SrNi₂Al₃ in Cmcm by DFT-r2SCAN → nearest neighbours (Ni–Al) 2.41 Å, nearest neighbours (Sr–Al) 3.21 Å
Cs₅Cr₂S₆ in P1 by r2SCAN+rVV10 → mean Bader basin volume (Cs) 38.1 Å³, mean Bader basin volume (Cr) 11.5 Å³, mean Bader basin volume (S) 36.3 Å³
Pd3PtGa in Pnma by DFT-r2SCAN → mean Bader charge (Pd) -0.13 e, mean Bader charge (Pt) -0.41 e, mean Bader charge (Ga) 0.79 e
RuCuZn₄ in Cmmm by DFT-r2SCAN → colour CIELAB (L*) 75, colour CIELAB (a*) 1, colour CIELAB (b*) 5, colour CIELAB (C*) 5
α-NdB₃O₆ by DFT-r2SCAN → nearest neighbours (B–O) 1.33 Å, nearest neighbours (Nd–O) 2.38 Å
LaZrIn₂ in P4/mmm by DFT-r2SCAN → interband ε2 (0.5 eV) 22, interband ε2 (0.75 eV) 49, interband ε2 (1 eV) 29, interband ε2 (1.25 eV) 26, interband ε2 (1.5 eV) 26, interband ε2 (2 eV) 21
YbMg₂FeH₈ in P3̄m1 by DFT-HSE06 → calculated least direct gap 2.11 eV, calculated band gap with spin-orbit coupling 1.34 eV, calculated least direct gap with spin-orbit coupling 1.50 eV
Cs₂Ce₂VSe₆ in C2/m by r2SCAN+rVV10 → energy above hull 89 meV/atom, cohesive energy 4.49 eV/atom, density 4.90 g/cm³
YbNb(BO₃)₂ in R3̄ by DFT-r2SCAN → interband ε2 (0.5 eV) 3.6, interband ε2 (0.75 eV) 0.86, interband ε2 (1 eV) 1.2, interband ε2 (1.25 eV) 0.24, interband ε2 (1.5 eV) 0.28, interband ε2 (2 eV) 0.09
CoSnF₆ in R3̄ by DFT-HSE06 → sizes of the largest moments within atomic spheres (Co) 2.67 μB
MgInNpBr₆ in P3̄1c by r2SCAN+U → net moment 0.4 μB/atom
CrFeRh in I4mm by DFT-r2SCAN → states at the Fermi level 0.22 per eV per atom
YRhPO in P4/nmm by DFT-r2SCAN → nearest neighbours (Y–O) 2.25 Å, nearest neighbours (Rh–P) 2.34 Å
NaPb2BiBr8 in P2/m by r2SCAN shifted to the HSE06 gap+SOC → refractive index at long wavelengths 2.24, electronic permittivity 5.03, refractive index at 589 nm 2.49, birefringence at long wavelengths 0.018, birefringence at 589 nm 0.089, onset of direct absorption at 1 per μm 2.45 eV
KAuO₂ in Pmmm by DFT-r2SCAN → nearest neighbours (Au–O) 2.01 Å, nearest neighbours (K–O) 2.83 Å
Nb₂Co₂Pt in P4/mbm by DFT-r2SCAN → unscreened plasma energy of free electrons 2.87 eV, least unscreened plasma energy over polarisations 2.31 eV, lowest plasmon 14.42 eV, sunlight absorbed by an opaque piece 42 %, daylight through a 10 nm film 16 %, width of hyperbolic range 0.00 eV
BaRhIn in C2/m by DFT-r2SCAN → shear modulus 16.7 GPa, Young's modulus 43.3 GPa, Poisson ratio 0.30, density 6.90 g/cm³, hydrostatic bulk modulus 35.4 GPa, universal anisotropy index 1.6
VCo2Pt6 in Fmmm by DFT-r2SCAN → states at the Fermi level per eV per atom of its element (V 3d) 1.05, states at the Fermi level per eV per atom of its element (Co 3d) 0.73, states at the Fermi level per eV per atom of its element (Pt 5d) 0.37
Sc₃RuRh₂Ga₃ in P6̄2m by DFT-r2SCAN → interband ε2 (3 eV) 18, interband ε2 (5 eV) 9.9
Li₂AgBiI₆ in R3 by r2SCAN+rVV10 → mean Bader charge (Li) 0.91 e, mean Bader charge (Ag) 0.42 e, mean Bader charge (Bi) 1.19 e, mean Bader charge (I) -0.57 e
MgZn₂Al₆ in C2/m by DFT-r2SCAN → unscreened plasma energy of free electrons 9.81 eV, least unscreened plasma energy over polarisations 9.14 eV, lowest plasmon 14.99 eV, plasmonic quality −ε1/ε2 at 633 nm 1.2, sunlight absorbed by an opaque piece 11 %, daylight through a 10 nm film 8 %
ScSi₂ in C2/m by DFT-r2SCAN → elastic constant (C11) 208 GPa, elastic constant (C12) 60.3 GPa, elastic constant (C13) 44.2 GPa, elastic constant (C22) 194 GPa, elastic constant (C23) 81.5 GPa, elastic constant (C33) 133 GPa
Ho₅Tl₃ in I4/mcm by DFT-r2SCAN → energy of formation -0.4 eV/atom
Pd₄CuSn in C2/m by DFT-r2SCAN → states at the Fermi level per eV per atom of its element (Pd 4d) 0.30, states at the Fermi level per eV per atom of its element (Cu 3d) 0.12, states at the Fermi level per eV per atom of its element (Sn 5s) 0.14, states at the Fermi level per eV per atom of its element (Sn 5p) 0.31